First-principles data

Task: estimate the DFT (LDA) result for hexagonal TeS (space group P63/mmc, #194) (remark: doubtful: it includes the strain energy of another functional's geometry).
Answer: energy relative to the P1 structure 203.6 meV/atom